We ran DFT-HSE06 on the (11-20) surface of Cr2GaC (space group R-3m) (8.5 Å film) (remark: doubtful) and found that its WF is 4.0 eV. We ran EV93 on a (001)-oriented surface of pyroxene-type GaBiO₃ (film thickness 19.8 Å) and found that its computed Eg (direct) is 2.297 eV.